1. Au$_{4}$H$_{4}$SeS$_{3}$ in Cm, -2.4% biaxial strain in the (100) plane, other dimensions held: r²SCAN+D3(BJ) lowest Γ-point phonon frequency excluding acoustic modes (imaginary reported as negative) 39.00 cm^-1
2. HfNiCuSi$_{2}$ in I-4m2: HSE06 lowest Γ-point phonon frequency excluding acoustic modes (imaginary reported as negative) 135.3 cm^-1
3. LaHfCu$_{2}$ in P4/mmm: PET-OMat-S (machine-learned potential) lowest Γ-point phonon frequency excluding acoustic modes (imaginary reported as negative) 61.12 cm^-1
4. KBrF$_{6}$ in R-3m: r2SCAN lowest Γ-point phonon frequency excluding acoustic modes (imaginary reported as negative) -36.13 cm^-1
5. CdRh$_{2}$O$_{4}$ in Fd-3m: r2SCAN lowest Γ-point phonon frequency excluding acoustic modes (imaginary reported as negative) 121.9 cm^-1, directionally averaged lattice thermal conductivity κ$_{L}$ at room temperature 24.11 W/(m K), Tr(κ$_{L}$)/3 at room temperature with zero isotopic mass variance 24.41 W/(m K)
6. In$_{3}$AlAs$_{2}$Bi$_{2}$ in P3m1: PET-OMat-S (machine-learned potential) lowest Γ-point phonon frequency excluding acoustic modes (imaginary reported as negative) 19.28 cm^-1
7. HfZr$_{2}$N in C2, -0.5% uniaxial strain along [100]: r2SCAN lowest Γ-point phonon frequency excluding acoustic modes (imaginary reported as negative) 88.75 cm^-1
8. tetragonal BaO$_{2}$, -4.5% biaxial strain in the (110) plane: r2SCAN lowest Γ-point phonon frequency excluding acoustic modes (imaginary reported as negative) 111.4 cm^-1
9. Cs$_{2}$P$_{2}$SO$_{5}$ in Imm2, -1% biaxial strain in the (001) plane: PBEsol lowest Γ-point phonon frequency excluding acoustic modes (imaginary reported as negative) -45.57 cm^-1, mean high-frequency relative permittivity 2.469, zero-frequency electronic refractive index (directional average) 1.571
10. Ta$_{2}$WTi$_{2}$ in I4mm: PBEsol lowest Γ-point phonon frequency excluding acoustic modes (imaginary reported as negative) 69.71 cm^-1
11. KMg$_{4}$SbBi$_{2}$ in P4/mmm, +2.4% uniaxial strain along [001], other dimensions held: PBEsol lowest Γ-point phonon frequency excluding acoustic modes (imaginary reported as negative) 40.58 cm^-1
12. NaInW$_{2}$O$_{8}$ in P-3m1: PBEsol lowest Γ-point phonon frequency excluding acoustic modes (imaginary reported as negative) 37.08 cm^-1, mean high-frequency relative permittivity 3.149, zero-frequency electronic refractive index (directional average) 1.774, birefringence (n$_{e}$ − n$_{o}$) -0.057
13. Cd4SnSe5 in I4/mmm: r2SCAN lowest Γ-point phonon frequency excluding acoustic modes (imaginary reported as negative) 34.30 cm^-1
14. Cs$_{2}$Ag$_{2}$ThS$_{4}$ in C2/m: r2SCAN lowest Γ-point phonon frequency excluding acoustic modes (imaginary reported as negative) 42.97 cm^-1, mean high-frequency relative permittivity 4.979, zero-frequency electronic refractive index (directional average) 2.231
15. LaAlSe$_{2}$ in P2$_{1}$, on the lattice of LaGaSe2: PET-MAD-S 1.6 (machine-learned potential) lowest Γ-point phonon frequency excluding acoustic modes (imaginary reported as negative) 66.19 cm^-1
16. ScCd2BiO6 in R3: PBEsol lowest Γ-point phonon frequency excluding acoustic modes (imaginary reported as negative) 90.11 cm^-1
17. HfMoS$_{4}$ in Pm: optB88-vdW lowest Γ-point phonon frequency excluding acoustic modes (imaginary reported as negative) 98.24 cm^-1
18. NiAs-type NbS, +2% uniaxial strain along [1-100]: LDA lowest Γ-point phonon frequency excluding acoustic modes (imaginary reported as negative) 154.5 cm^-1
19. Ag$_{5}$Cu$_{3}$ in P4/mmm: HSE06 lowest Γ-point phonon frequency excluding acoustic modes (imaginary reported as negative) 48.42 cm^-1
20. SrHSBr in P6$_{3}$mc: PET-OMat-S (machine-learned potential) lowest Γ-point phonon frequency excluding acoustic modes (imaginary reported as negative) 12.00 cm^-1
21. TaRhCo in P6$_{3}$/mmc: PBEsol lowest Γ-point phonon frequency excluding acoustic modes (imaginary reported as negative) 74.31 cm^-1
22. beta-Ga2O3 in C2/m, -0.8% uniaxial strain along [100]: PBEsol lowest Γ-point phonon frequency excluding acoustic modes (imaginary reported as negative) 105.6 cm^-1, directionally averaged lattice thermal conductivity κ$_{L}$ at room temperature 16.11 W/(m K), Tr(κ$_{L}$)/3 at room temperature with zero isotopic mass variance 16.26 W/(m K) [experiment: unstrained Ga2O3 (β, C2/m): thermal conductivity 21 W/(m K)]
23. Ca3GeO5 in P-43m, on the lattice of Sr3GeO5: r2SCAN lowest Γ-point phonon frequency excluding acoustic modes (imaginary reported as negative) -79.00 cm^-1, mean high-frequency relative permittivity 3.255, zero-frequency electronic refractive index (directional average) 1.804, birefringence (n$_{e}$ − n$_{o}$) 0.000
24. Ta$_{5}$W in Cmmm: r2SCAN lowest Γ-point phonon frequency excluding acoustic modes (imaginary reported as negative) 91.34 cm^-1